Calculated properties

AuIn2Pd8 (No. 71), (001) facet, 12.0 Å thick film / HSE06 hybrid DFT / density of states within about 0.2 eV of the Fermi energy 0.333 states/eV per atom
Mg3MoO6 (No. 146), Au dopant on a Mg site (site 2 of 3), 8.33% Au substitution / r2SCAN meta-GGA / computed maximum gap around the Fermi energy 1.014 eV / computed gap between the highest occupied and lowest unoccupied levels 0.000 eV
YNi2Zn (Pmma), Pd substituting for Ni (11-fold site), 12.5% Pd / DFT (PBEsol) / density of states within about 0.4 eV of the Fermi energy 0.694 states/eV per atom
AlCo2Zr (No. 221) / PBEsol+DMFT / maximum PM-phase persistent d-shell moment 0.365 Bohr magnetons / largest unscreened (instantaneous) d-shell local moment 1.437 Bohr magnetons / mass enhancement m*/m 1.586
Ge3MoPt2 (No. 26) / HSE06 hybrid DFT / computed VBM–CBM gap 0.00 eV
Si3Sn (No. 1) / HSE06 hybrid DFT / computed maximum gap around the Fermi energy 0.836 eV / computed gap between the highest occupied and lowest unoccupied levels 0.836 eV
Al3As2InSb2 (No. 156) / MS-B86bl (remark: doubtful: the gap is so narrow that the bands may be crossed or inverted) / computed direct gap Eg,dir 0.078 eV
BaRh2Zn2 (No. 139) / DFT (PBEsol) / density of states within about 0.4 eV of the Fermi energy 0.597 states/eV per atom
Rh5SiZn4 (No. 123), (101) facet, 8.7 Å thick film / r2SCAN+D3(BJ) / E_vac − EF 4.15 eV
Ge4SSe2Te (No. 6) / rVV10 / formation enthalpy -0.24 eV atom⁻¹
InNp2Rh2 (No. 127) / MACE-MPA-0 (machine-learned potential) / volume 21.1 Å3/atom
BiClMnS2 (No. 62), neutral Bi-on-Mn antisite, cell size N_atoms = 40 / HSE06 hybrid DFT (remark: not the ground state) / computed maximum gap around the Fermi energy 1.031 eV / computed gap between the highest occupied and lowest unoccupied levels 0.611 eV / total spin magnetic moment of the cell 34 Bohr magnetons / largest atomic spin magnetic moment 4.538 Bohr magnetons